{"compound": "Ga2PtNi3Sc2", "space_group": "P3m1", "method": "r2SCAN meta-GGA", "number of 4s electrons per gallium atom in filled states": 1.3, "Ga 4s-band center vs. EF (occupied states) [eV]": -7.05, "number of 4p electrons per gallium atom in filled states": 2.5, "Ga 4p-band center vs. EF (occupied states) [eV]": -3.31}
{"compound": "UIn2PbCl8", "space_group": "P2/m", "method": "r2SCAN+rVV10 shifted to the HSE06 gap", "static refractive index n(0)": 1.96, "high-frequency dielectric constant": 3.86, "refractive index n (λ = 589 nm)": 2.06, "long-wavelength Δn": 0.175, "birefringence at 589 nm": 0.253, "direct-transition absorption onset at α = 1 × 10⁴ cm⁻¹ [eV]": 2.41}
{"compound": "Zn8Pt2Ni", "space_group": "Immm", "method": "r2SCAN meta-GGA", "interband ε2 at 3 eV": 12, "interband ε2 at 5 eV": 7.3}
{"compound": "NiCrTe2", "space_group": "P21/c", "method": "r2SCAN+rVV10", "ΔHf [eV per atom]": -0.26}
{"compound": "YZn3", "space_group": "Cmcm", "method": "r2SCAN meta-GGA", "unscreened Drude ħω_p [eV]": 4.90, "smallest principal value of unscreened ħω_p [eV]": 4.15, "energy of the lowest plasmon mode [eV]": 13.42, "−ε′/ε″ (633 nm)": 0.81, "solar absorptance αs (opaque) [%]": 32, "light transmittance τv of a 10 nm layer [%]": 34}
{"compound": "ZnNi2CoSc4", "space_group": "R-3m", "method": "r2SCAN meta-GGA", "ρ × λ (worst axis) [×10⁻¹⁶ Ω m²]": 37.2}
{"compound": "Se", "space_group": "P212121", "method": "r2SCAN+rVV10", "a-axis hole effective mass [m0]": 2.9, "mh* along c [m0]": 4.1, "hole mass along the b-axis [m0]": 4.9, "expt.": "Se (trigonal, P3121): hole mass = 1.4 m_e (density-of-states)"}
{"compound": "Mg2AuGa2", "space_group": "C2/m", "method": "r2SCAN meta-GGA", "R at λ = 450 nm [%]": 68, "R at λ = 550 nm [%]": 66, "R at λ = 633 nm [%]": 64, "R at λ = 650 nm [%]": 64}